Calculated properties

Crystal, Symmetry, System, Functional, Result
Be3Ni, "I4/mmm, #139", -, r²SCAN, density of electronic states g(E) within roughly 0.4 eV on either side of the Fermi level 0.237 states/eV per atom
MgMnMo2N4, "P-3m1, #164", "Cd dopant on a Mg site (Cd_Mg), 1 out of 4", AM05, density of electronic states g(E) within roughly 0.4 eV on either side of the Fermi level 0.303 states/eV per atom; electron spin polarization in an energy window around EF 1.70 %; net magnetic moment of the simulation cell (spin only) 7.629 μB; largest local magnetic moment (spin contribution) 1.875 μB
Al6Cu, "C2/m, #12", "neutral O interstitial (O_i), 28 atoms/cell", LDA, density of electronic states g(E) within roughly 0.4 eV on either side of the Fermi level 0.360 states/eV per atom
BaMg2Si3Zn2, "P-4m2, #115", "Y dopant on a Ba site (Y_Ba), 1 out of 4", r²SCAN, density of electronic states g(E) within roughly 0.4 eV on either side of the Fermi level 0.155 states/eV per atom
Ge4HfNb, "F222, #22", -, LDA, density of electronic states g(E) within roughly 0.4 eV on either side of the Fermi level 0.324 states/eV per atom
LaMg7, "P4/mmm, #123", "neutral Mg self-interstitial (Mg_i), biaxial ε∥ = +2% on (001), 64 atoms/cell", GGA-PBEsol, density of electronic states g(E) within roughly 0.4 eV on either side of the Fermi level 0.524 states/eV per atom
Ge9Sn, "R3m, #160", "neutral Ge vacancy (V_Ge) (site 7 of 9), 30 atoms/cell", LDA, density of electronic states g(E) within roughly 0.4 eV on either side of the Fermi level 0.234 states/eV per atom
C16 RhZr2, -, "Au dopant on a Rh site (Au_Rh), 1 out of 8", GGA-PBEsol, density of electronic states g(E) within roughly 0.4 eV on either side of the Fermi level 1.221 states/eV per atom